We ran HLE17 on 2H-WTe$_{2}$ in P6$_{3}$/mmc (uniaxial [11$\bar{2}$0] strain of -1.5%) and found that its median energy of optical transitions is 3.264 eV. We ran r2SCAN+D3(BJ) on cubic Xe in Fm$\bar{3}$m and found that its median energy of optical transitions is 10.77 eV and its structural energy difference ΔE relative to the bcc phase is -7.91 meV/atom. When monoclinic SrBaSb$_{2}$O$_{6}$ in Cm is calculated with LAK, the median energy of optical transitions is 6.840 eV. We ran G0W0+BSE on orthorhombic HAlS$_{2}$ in Pmn2$_{1}$ and found that its median energy of optical transitions is 7.449 eV. When KCN in Cc (at 2 GPa) is calculated with GGA-PBEsol, the median energy of optical transitions is 10.05 eV. When rhombohedral BiCs$_{6}$SbTe$_{6}$ in R3m is calculated with GGA-PBEsol, the median energy of optical transitions is 4.038 eV. When Mg3Nb2O8 in C2/m (-3% uniaxial strain along [100], other dimensions held) is calculated with r2SCAN meta-GGA, the median energy of optical transitions is 8.822 eV, the strain-induced change in total energy is 8.522 meV/atom and the σ (uniaxial, tension positive) is -7.385 GPa. When alpha-CO (uniaxial [001] strain of -2.4%) is calculated with rev-vdW-DF2, the median energy of optical transitions is 10.05 eV, the strain-induced change in total energy is 0.158 meV/atom and the σ (uniaxial, tension positive) is -0.029 GPa. We ran HSE06+BSE on monoclinic HgPb$_{2}$O$_{2}$Cl$_{2}$ in C2/m and found that its median energy of optical transitions is 5.671 eV. When monoclinic Ga$_{7}$P$_{2}$As$_{3}$Sb$_{2}$ in Cm (pressure: 1 GPa) is calculated with GGA-PBEsol, the median energy of optical transitions is 3.598 eV. When orthorhombic Nb$_{2}$MgO$_{5}$ in Cmcm is calculated with TM, the median energy of optical transitions is 1.457 eV. We ran r2SCAN meta-GGA on AlSe in Pnnm and found that its median energy of optical transitions is 5.504 eV. We ran r2SCAN meta-GGA on tetragonal Ga$_{2}$Ca$_{3}$O$_{6}$ in I4/mmm (uniaxial [100] strain of +1%) and found that its median energy of optical transitions is 9.084 eV, its strain-induced change in total energy is 0.143 meV/atom and its σ (uniaxial, tension positive) is 0.414 GPa. When tetragonal TiAlNaSe$_{4}$ in I$\bar{4}$ is calculated with r2SCAN meta-GGA, the median energy of optical transitions is 4.280 eV. When tetragonal Ga$_{5}$H$_{9}$ in I4mm is calculated with HSE06+BSE, the median energy of optical transitions is 5.170 eV. When monoclinic KCsI$_{2}$O$_{6}$ in Pm is calculated with r2SCAN meta-GGA, the median energy of optical transitions is 8.125 eV. When W3MoO12 in I4mm (-2.4% uniaxial strain along [100]) is calculated with r2SCAN meta-GGA, the median energy of optical transitions is 5.102 eV, the strain-induced change in total energy is 12.86 meV/atom and the σ (uniaxial, tension positive) is -11.90 GPa. We ran r2SCAN meta-GGA on BaZn2As2 in P-3m1 (+1% biaxial strain in the (0001) plane) and found that its median energy of optical transitions is 3.515 eV, its strain-induced change in total energy is 1.752 meV/atom and its mean biaxial stress (tension positive) is 1.134 GPa. When Pb3CdSe4 in Amm2 is calculated with r2SCAN+rVV10, the median energy of optical transitions is 3.093 eV. When orthorhombic PbS in Cmcm is calculated with RS-DDH, the median energy of optical transitions is 3.694 eV. When α-TeO2 in P41212 is calculated with r2SCAN meta-GGA, the median energy of optical transitions is 6.503 eV. When monoclinic HgCN$_{2}$ in P2$_{1}$/c (under biaxial strain of -1% in the (001) plane) is calculated with rev-vdW-DF2, the median energy of optical transitions is 5.878 eV, the strain-induced change in total energy is 0.838 meV/atom and the mean biaxial stress (tension positive) is -0.795 GPa. When tetragonal TlCs$_{2}$Cl$_{5}$ in I4mm is calculated with GGA-PBEsol, the median energy of optical transitions is 8.418 eV. We ran r2SCAN+rVV10 on HgMoF6 in P63/mmc and found that its median energy of optical transitions is 0.931 eV.